Calculations on Hf₂PtH₂ (space group I4/mmm) with HSE06 hybrid DFT yield a lowest optical phonon at the zone centre (negative if imaginary) of 103.4 cm⁻¹.

With GGA-PBEsol, we obtain for Cd4Hg2STe5 (space group P3m1) (+2% biaxial strain in the (0001) plane) a lowest optical phonon at the zone centre (negative if imaginary) of 13.82 cm⁻¹.

With r2SCAN meta-GGA, we obtain for RbCdClBr₂ (space group P2₁/m) (-1.5% (001) biaxial strain) a lowest optical phonon at the zone centre (negative if imaginary) of 40.66 cm⁻¹, a mean electronic relative permittivity of 3.069 and a long-wavelength refractive index (mean over directions) of 1.752.

Calculations on Y6N3S2O (space group C2/m) (on the lattice of Sc6N3S2O) with GGA-PBEsol yield a lowest optical phonon at the zone centre (negative if imaginary) of 171.7 cm⁻¹.

With GGA-PBEsol, we obtain for Ir₅Ni (space group P4/mmm) a lowest optical phonon at the zone centre (negative if imaginary) of 81.55 cm⁻¹.

Calculations on In5Al2P4As3 (space group R3m) (+2.4% biaxial strain in the (0001) plane, other dimensions held) with HSE06 hybrid DFT yield a lowest optical phonon at the zone centre (negative if imaginary) of 31.89 cm⁻¹.

Calculations on YScIn₂N₄ (space group P4mm) with SevenNet-l3i5+D3(BJ) (machine-learned potential) yield a lowest optical phonon at the zone centre (negative if imaginary) of 104.0 cm⁻¹.

With PET-OMat-S (machine-learned potential), we obtain for Nb₅RuCN₅ (space group P3m1) a lowest optical phonon at the zone centre (negative if imaginary) of -140.1 cm⁻¹.

With Stillinger-Weber (force field), we obtain for CdZnSeTe (space group I212121) a lowest optical phonon at the zone centre (negative if imaginary) of 90.78 cm⁻¹.

Calculations on LiAu₂SbS₄ (space group I4̄) with DFT-LDA yield a lowest optical phonon at the zone centre (negative if imaginary) of -36.40 cm⁻¹.

Calculations on defect chalcopyrite manganese gallium selenide (-2.4% (001) biaxial strain) with GGA-PBEsol yield a lowest optical phonon at the zone centre (negative if imaginary) of 68.77 cm⁻¹.

With r2SCAN meta-GGA, we obtain for CaPtLi₂ (space group P4/mmm) a lowest optical phonon at the zone centre (negative if imaginary) of -61.68 cm⁻¹.

With r2SCAN meta-GGA, we obtain for platinum digermanide (space group Pnnm) (-2% (001) biaxial strain) a lowest optical phonon at the zone centre (negative if imaginary) of 80.62 cm⁻¹.

With r²SCAN+D3(BJ)-ATM, we obtain for silver aluminum disulfide (space group R3̄m) a lowest optical phonon at the zone centre (negative if imaginary) of 65.92 cm⁻¹, a mean electronic relative permittivity of 6.422, a long-wavelength refractive index (mean over directions) of 2.534 and a birefringence (extraordinary less ordinary index) of 0.243. Experimentally, AgAlS2 (chalcopyrite, I-42d) has a refractive index of 2.3.

Calculations on AuGeTe₄ (space group C2/m) with MACE-MPA-0 (machine-learned potential) yield a lowest optical phonon at the zone centre (negative if imaginary) of 36.70 cm⁻¹.

With rVV10, we obtain for HfSnTe₄ (space group P3m1) a lowest optical phonon at the zone centre (negative if imaginary) of 14.81 cm⁻¹.

Calculations on Rb2NaInF6 (space group I4/m) with revPBE0 (remark: doubtful) yield a lowest optical phonon at the zone centre (negative if imaginary) of 25.66 cm⁻¹.

Calculations on PdAu₂Zn₂ (space group R3̄m) (at 6 GPa) with GGA-PBEsol yield a lowest optical phonon at the zone centre (negative if imaginary) of 104.5 cm⁻¹.

Calculations on AuInPd₂ (space group Pmm2) with PET-OMAD-S (machine-learned potential) yield a lowest optical phonon at the zone centre (negative if imaginary) of 72.08 cm⁻¹.

Calculations on RbTlBa₂Cl₆ (space group R3) with HSE06 hybrid DFT yield a lowest optical phonon at the zone centre (negative if imaginary) of 40.83 cm⁻¹.

Calculations on HgZn₂Te₃ (space group Imm2) with GGA-PBEsol yield a lowest optical phonon at the zone centre (negative if imaginary) of 30.91 cm⁻¹, a mean lattice thermal conductivity at 300 K of 3.106 W/(m K) and a mean lattice thermal conductivity at 300 K with a single isotope of each element of 3.139 W/(m K).

With GGA-PBEsol, we obtain for Ba3In2O6 (space group I4/mmm) (+1% uniaxial strain along [110]) a lowest optical phonon at the zone centre (negative if imaginary) of 52.03 cm⁻¹, a mean electronic relative permittivity of 4.823 and a long-wavelength refractive index (mean over directions) of 2.196.

With GGA-PBEsol, we obtain for zinc titanium nitride (space group I4̄2d) (sheared by +2.25% between the [001] and [100] axes) a lowest optical phonon at the zone centre (negative if imaginary) of 151.7 cm⁻¹, a mean electronic relative permittivity of 8.209 and a long-wavelength refractive index (mean over directions) of 2.865.

With GGA-PBEsol, we obtain for MgInAlO4 (space group R3m) (+3% uniaxial strain along [0001]) a lowest optical phonon at the zone centre (negative if imaginary) of 114.3 cm⁻¹, a mean lattice thermal conductivity at 300 K of 23.89 W/(m K), a lattice thermal conductivity across the c axis at 300 K of 27.99 W/(m K), a lattice thermal conductivity along the c axis at 300 K of 15.71 W/(m K) and a mean lattice thermal conductivity at 300 K with a single isotope of each element of 24.07 W/(m K).

With GGA-PBEsol, we obtain for Cs₂PbBr₂At₂ (space group I4/mmm) (at 1.5 GPa) a lowest optical phonon at the zone centre (negative if imaginary) of 18.94 cm⁻¹ and a mean electronic relative permittivity of 4.776.

Calculations on SnGeSeTe (space group R3m) (at 1 GPa) with GGA-PBEsol yield a lowest optical phonon at the zone centre (negative if imaginary) of 67.14 cm⁻¹, a mean lattice thermal conductivity at 300 K of 2.419 W/(m K), a lattice thermal conductivity across the c axis at 300 K of 2.498 W/(m K), a lattice thermal conductivity along the c axis at 300 K of 2.261 W/(m K) and a mean lattice thermal conductivity at 300 K with a single isotope of each element of 2.453 W/(m K).

With HSE06 hybrid DFT, we obtain for YDS (space group Fd3̄m) a lowest optical phonon at the zone centre (negative if imaginary) of 72.24 cm⁻¹.

Calculations on Sc₃Zr₂TiCo₆ (space group Cmmm) (-2.4% (001) biaxial strain) with GGA-PBEsol yield a lowest optical phonon at the zone centre (negative if imaginary) of 104.3 cm⁻¹.

Calculations on RuAsTe (space group P2₁/c) (sheared by +5.4% between the [100] and [010] axes) with MACE-MPA-0 (machine-learned potential) yield a lowest optical phonon at the zone centre (negative if imaginary) of 87.28 cm⁻¹.

With GGA-PBEsol, we obtain for Ba2TaMnO6 (space group Fm-3m) (remark: not the ground state) a lowest optical phonon at the zone centre (negative if imaginary) of 123.1 cm⁻¹.

With PET-OMat-S+D3(BJ) (machine-learned potential), we obtain for Sn₃Pt₂S₈Se₂ (space group P3m1) (-1.5% strain applied along the [112̄0] axis) a lowest optical phonon at the zone centre (negative if imaginary) of 17.23 cm⁻¹.

With GGA-PBEsol, we obtain for Ba₂Rh₂Zn (space group Immm) a lowest optical phonon at the zone centre (negative if imaginary) of 60.29 cm⁻¹, an electron-phonon coupling constant λ of 0.277 and an electrons' mean free path at 300 K of 9.393 nm.